Calculations on a Pb atom occupying a Hf lattice site (Pb_Hf) in monoclinic HfO2 in P21/c (spin state with total moment 1 μB for defect charge +1 and 0 μB for defect charge 0) with HSE06 (remark: such energies were too low in their lab check) yield an Eem for electron capture at q = +1 (vertical, if radiative) of 4.30 eV.